Simulation summary

At the r2SCAN+SOC level, orthorhombic Cd5Rh2 (space group Pbam) shows a DOS near EF (about ±0.4 eV) of 0.373 states/eV per atom.
At the DFT-r2SCAN level, the point defect In_Sn in hexagonal SnMn3 (space group P63/mmc) (sublattice concentration 1/6) (remark: doubtful: the cell may not be fully relaxed) shows a DOS near EF (about ±0.4 eV) of 0.743 states/eV per atom, a spin polarization near EF of -44.95 %, a net spin magnetisation per cell of 65.24 Bohr magnetons and a largest local magnetic moment (spin contribution) of 3.735 Bohr magnetons.
At the vdW-DF-cx level, tetragonal IrRu5W2 (space group I4/mmm) shows a DOS near EF (about ±0.4 eV) of 0.781 states/eV per atom.
According to HSE12s, the point defect V_Si⁰ (next to 3 C) in orthorhombic Si4C3Ge (space group Pmn21) (32-site supercell) has a DOS near EF (about ±0.4 eV) of 0.099 states/eV per atom.
According to DFT-HSE06, Ir5GaAl4 (space group P4/mmm) has a DOS near EF (about ±0.4 eV) of 0.240 states/eV per atom.
According to GAM, monoclinic Y4AsP2Se (space group P2/m) has a DOS near EF (about ±0.4 eV) of 0.233 states/eV per atom.
According to r2SCAN+SOC, the point defect V_Si⁰ (3-fold site) in monoclinic Au2Y2Si3 (space group P21/m) (28-site supercell) has a DOS near EF (about ±0.4 eV) of 0.295 states/eV per atom.
At the DFT-HSE06 level, Ti4Co (space group I4/m) shows a DOS near EF (about ±0.4 eV) of 0.833 states/eV per atom.
At the DFT-r2SCAN level, Cr substituting for Mn in Sc2TiMnSi2 (space group P-4m2) (1 in 4) (remark: doubtful) shows a DOS near EF (about ±0.4 eV) of 0.607 states/eV per atom, a spin polarization near EF of -16.72 %, a net spin magnetisation per cell of 5.89 Bohr magnetons and a largest local magnetic moment (spin contribution) of 3.229 Bohr magnetons.
According to DFT-PBEsol, the point defect V_Sr⁰ in tetragonal Al4Au3Sr2Sb (space group P-4m2) (30-site supercell) has a DOS near EF (about ±0.4 eV) of 0.431 states/eV per atom.
At the OFR2 level, the point defect Cl_S in orthorhombic MoCS (space group Cmc21) (sublattice concentration 1/12) shows a DOS near EF (about ±0.4 eV) of 0.239 states/eV per atom.
At the DFT-HSE06 level, the point defect Hf_Ta (next to 8 W) in orthorhombic IrW3Ta4 (space group Pmmm) (x_Hf = 4.17%) shows a DOS near EF (about ±0.4 eV) of 0.421 states/eV per atom.
At the DFT-HSE06 level, the point defect In_Pd in hexagonal PdPt4La (space group P-6m2) (sublattice concentration 1/6) shows a DOS near EF (about ±0.4 eV) of 0.512 states/eV per atom.
According to optB88-vdW, the point defect V_Ti⁰ (site 2 of 4) in tetragonal In2ZnTi9 (space group P4/mmm) (24-site supercell) has a DOS near EF (about ±0.4 eV) of 1.329 states/eV per atom.
According to DFT-PBEsol, the point defect Pt_Ni (site 1 of 3) in tetragonal Al5CuNi3Co (space group P4mm) (sublattice concentration 1/12) has a DOS near EF (about ±0.4 eV) of 0.412 states/eV per atom, a spin polarization near EF of 2.97 %, a net spin magnetisation per cell of 1.482 Bohr magnetons and a largest local magnetic moment (spin contribution) of 0.415 Bohr magnetons.
At the DFT-HSE06 level, the point defect Ag_Sn⁰ (next to 2 Ag and 5 Au) in orthorhombic Sn2In6AgAu7 (space group Pmm2) (32-site supercell) shows a DOS near EF (about ±0.4 eV) of 0.273 states/eV per atom.